Simulation summary

At the LDA level, a (11$\bar{2}$0) slab of MgO in P6$_3$mc (film 4.9 angstroms in thickness) shows an ionization potential of 5.63 eV. When MgO (Fm-3m) is measured, the ionisation energy is 6.7 eV (MIES).
According to HSE06, the (001) surface of BeTlBr3 in C2/m (16.3 Å film) has an ionization potential of 7.28 eV.
At the LDA level, the (11-20) surface of RbLi2BiCl6 in R-3 (9.9 Å film) (remark: doubtful: the cell's symmetry or starting geometry may have kept it from a lower structure) shows an ionization potential of 7.19 eV.
According to r2SCAN+SOC, a (11$\bar{2}$0) slab of MgYAlGe$_2$ in P3m1 (film 6.4 angstroms in thickness) has an ionization potential of 4.25 eV.
According to optB88-vdW, a (110) slab of Sr$_2$MgBi$_2$ in Cmc2$_1$ (film 18.8 angstroms in thickness) has an ionization potential of 2.65 eV.
At the HSE06 level, a (11$\bar{2}$0) slab of SnGe$_3$S$_2$Se$_2$ in R3m (film 5.9 angstroms in thickness) shows an ionization potential of 4.81 eV.
At the HSE06 level, a (100) slab of KCd$_2$F$_5$ in Immm (film 5.2 angstroms in thickness) shows an ionization potential of 8.07 eV.
According to r²SCAN, a (001) slab of monoclinic NaSbS$_2$ in C2/c (film 8.5 angstroms in thickness) has an ionization potential of 4.86 eV.
According to HSE06, a sheet of InGa2Te3 has an ionization potential of 5.45 eV.
At the r²SCAN level, a (010) slab of Ga$_3$Al$_2$P$_2$Sb$_3$ in Cm (film 6.2 angstroms in thickness) shows an ionization potential of 5.20 eV.
According to PBEsol, beta-Na2ThF6(10-10) surface (5.2 Å thick film) has an ionization potential of 7.57 eV.
At the HISS level, a (100) slab of stannite-type CuZn$_2$InS$_4$ (film 13.6 angstroms in thickness) shows an ionization potential of 6.14 eV.